Calculated properties

formula  system  functional  remark  (0/-2) charge transition level above the VBM of GaAs [eV]
an As vacancy with added H near the interface of Al2O3 on Ga-terminated GaAs(001)  1.7 Å into the GaAs from interface 1, the upper cation-terminated (001) face of GaAs against Al2O3  DFT (r2SCAN)  one site in one model; one charge is only metastable; the glass itself may hold the carrier; the passivant doesn't stay bonded at the defect; includes a wider rearrangement of the stack; its depth differs with its charge; the same calculation in HSE06 missed its lab check  1.23